wurtzite BeO [P63mc, #186], Ag at an interstitial site | DFT-HSE06 (remark: this charge state isn't settled) | nearest-neighbor Ag-O distance (charge state -3): 2.06 Å | nearest-neighbor Ag-O distance (charge state -4): 2.05 Å
cubic SrTiO3, Ag incorporated on the Ti sublattice | DFT-HSE06 | nearest-neighbor Ag-O distance (charge state -3): 2.18 Å | off-center displacement of Ag (charge state -3): 0.10 Å